Simulation summary

When NaLi2BiO4 (Fmmm) is calculated with HLE16, the median energy of optical transitions is 4.575 eV. When CuNCO (P21/m) is calculated with HSE06+D3(BJ), the median energy of optical transitions is 6.086 eV. We ran DD-r2SCANH on ScInCrO6 (Fmm2) and found that its median energy of optical transitions is 7.402 eV. When ordered Cs1.5K0.5H2SSe (P1) is calculated with HSE06, the median energy of optical transitions is 8.834 eV. When Sc4SiGe3O14 (R-3m) is calculated with OFR2, the median energy of optical transitions is 8.176 eV. When Sr3Ta2O8 (R-3m) is calculated with HSE06, the median energy of optical transitions is 10.88 eV. We ran PBEsol on ordered CuGaTe0.5S1.5 (C2) and found that its median energy of optical transitions is 4.017 eV and its E_mix (ref. CuGaTe2 and CuGaS2, both I-42d) is 37.23 meV atom⁻¹. We ran r2SCAN on BiSb7O14 (P1) and found that its median energy of optical transitions is 6.835 eV.